Calculated properties

| formula | case | theory | remark | unrelaxed binding energy of Cl (cost of removal as a neutral atom, all atoms fixed) [eV] |
|---|---|---|---|---|
| initially bare Ge(100), with buckled dimers (p(2×2)), then modified (added HCl: 1.6 per nm²) | recoil ejection of Cl from the surface, kick along the outward normal to the Cl atom, which has 1 Cl-Ge bond to the surface and is outermost, 1.28 nm² cell at 0 K | HSE06 on r²SCAN geometries | the same calculation in r2SCAN missed its lab check on differences between elements' cohesive energies | 3.65 |